Simulation summary

The etch step (*Si)2(*SiH)GeH + H2O(g) → (*Si)2GeH(OH) + *SiH2 (H2O breaking the Ge-Si dimer bond) on Si0.5Ge0.5(100)-(2×1) slab with every dimer atom bonded to a single H (Ge site with initial d(Ge–H) = 1.54 Å and d(Ge–Si) = 2.40, 2.41, 2.44 Å, 1.22 nm² supercell) was studied in RPBE//r2SCAN+rVV10 (remark: r2SCAN+rVV10 missed its lab check on barriers; one random arrangement of the alloy), where its activation energy Ea, referenced to the adsorbed state equals 1.48 eV, its ΔETS (relative to the separated reactants) equals 1.57 eV, its reverse barrier equals 1.15 eV and its max_(i<j) (Ej − Ei) along the reaction path equals 1.57 eV.
Within ωB97M-V//r2SCAN+rVV10 with a CCSD(T) cluster correction, the etch step (*O)3SiF + HCl(g) → (*O)2SiClF + *OH (HCl breaking the Si-O back bond) on amorphous SiO2 with 4.1 OH per nm² (at a site where one Si atom starts bonded to F at 1.59, O at 1.60, O at 1.63, O at 1.63 Å, 1.45 nm² cell) (remark: r2SCAN+rVV10 missed its lab check on barriers; one patch of a glass that a learned potential made; one site of one small amorphous model; the reference surface relaxed to a lower form; the surface is metastable, as it has a lower form) is found to have an activation energy Ea, referenced to the adsorbed state of 1.55 eV, a ΔETS (relative to the separated reactants) of 1.19 eV and a reverse barrier of 1.63 eV.
The reaction O-H* + MoO2Cl2 → O-MoO2Cl* + HCl (first ligand exchange) on Si(100)-2×1 covered by OH and H (one each per dimer), same-side OH arrangement along the dimer row (surface cell area 1.18 nm²) was studied in HSE06-D3(BJ)//r2SCAN+rVV10 (remark: r2SCAN+rVV10 missed its lab check on barriers), where its Ea (relative to the adsorbed state) equals 0.75 eV, its energy of the transition state above the separated reactants equals -0.30 eV, its reverse barrier from the adsorbed products equals 0.16 eV and its overall activation energy, largest rise from any state to a later one, with desorption included equals 0.75 eV.
The reaction Si-H* + HfCl4 → Si-HfCl3* + HCl on β-Si3N4(0001) with 6.0 Si-H and 6.0 NH per nm² (1.50 nm² cell) was studied in r2SCAN+rVV10 (remark: this method missed its lab check on barriers), where its activation energy Ea referenced to the adsorbed state equals 2.32 eV and its saddle-point energy relative to the isolated reactants equals 1.66 eV.
The reaction C6H6 → C6H5* + H* (by C-H scission, on the surface's metal atoms) on clean TiN (100) facet (1.16 nm² surface unit cell) was studied in rev-vdW-DF2//r2SCAN+rVV10 (remark: r2SCAN+rVV10 missed its lab check on barriers; its electronic state is in doubt), where its activation energy Ea referenced to the adsorbed state equals 1.91 eV and its saddle-point energy relative to the isolated reactants equals 1.27 eV.
The reaction O-[C3H9Si]* + Hf(OtBu)4 → O-Hf(OtBu)3* + [C3H9Si]OtBu (Hf(OtBu)4 = tetrakis(tert-butoxo)hafnium) at a full inhibitor layer of (dimethylamino)trimethylsilane (bound by SiMe3(NMe2) + H* → SiC3H9* + C2H7N; 2.5 per nm²) on amorphous HfO2 with 6.7 OH per nm² (1.19 nm² cell) was studied in rev-vdW-DF2//r2SCAN+rVV10 (remark: not checked against measurements; crowded by its periodic images; one patch of a glass that a learned potential made), where its activation energy Ea referenced to the adsorbed state equals 2.22 eV.
The reaction O-H* + Ti(OiPr)4 → O-Ti(OiPr)3* + iPrOH (first ligand exchange) on OH-terminated α-Al2O3(0001) with a bridging-OH coverage of 15.3 per nm² (surface cell area 1.37 nm²) was studied in RPBE//r2SCAN+rVV10 (remark: r2SCAN+rVV10 missed its lab check on barriers), where its Ea (relative to the adsorbed state) equals 1.44 eV, its energy of the transition state above the separated reactants equals 2.31 eV, its reverse barrier from the adsorbed products equals 1.40 eV and its overall activation energy, largest rise from any state to a later one, with desorption included equals 2.31 eV.
The reaction Ta(NMe2)5 → Ta(NMe2)4* + NMe2* (dissociative adsorption) on bare amorphous InGaZnO4 (1.16 nm² cell) was studied in rev-vdW-DF2//r2SCAN+rVV10 (remark: r2SCAN+rVV10 missed its lab check on barriers; one patch of a glass that a learned potential made; other bonds change too), where its Ea (relative to the adsorbed state) equals 0.67 eV, its energy of the transition state above the separated reactants equals -1.76 eV, its reverse barrier equals 1.39 eV and its ΔE‡_overall, largest rise from any state to a subsequent one equals 0.67 eV.
Within optB88-vdW//r2SCAN+rVV10, the reaction Et2S → C2H5S* + C2H5* (Et2S = diethyl sulfide) on clean (0001) facet of Ru (1.01 nm² surface unit cell) (remark: r2SCAN+rVV10 missed its lab check on barriers; a lower path may exist) is found to have an activation energy Ea referenced to the adsorbed state of 0.89 eV and a saddle-point energy relative to the isolated reactants of -1.17 eV.
Within RPBE//r2SCAN+rVV10, the reaction Cl* + H* → HCl(g) (recombinative desorption; both atoms leave one Ge atom) with both atoms from the first of two neighbouring top atoms that aren't dimerised (GeH-Cl and GeH-H) on otherwise H-covered Ge(001)-(2×1) with an in-plane strain of −3.0% (surface cell area 2.41 nm²) (remark: r2SCAN+rVV10 missed its lab check on barriers) is found to have an activation energy barrier (Ea) of 1.55 eV and a reverse barrier from the adsorbed products of 0.77 eV.
The reaction [C4H10O3P]H* + MoOCl4 → [C4H10O3P]MoOCl3* + HCl at a full inhibitor layer of butylphosphonic acid (bound by BuPO3H2 → PC4H10O3* + ½ H2; 5.4 per nm²) on clean (110) facet of W (1.48 nm² surface unit cell) was studied in rev-vdW-DF2//r2SCAN+rVV10 (remark: not checked against measurements; from a constrained structure, not a true saddle; its electronic state is in doubt; the adsorbed precursor is ionized, so this holds only at about one per cell), where its activation energy Ea referenced to the adsorbed state equals 3.35 eV.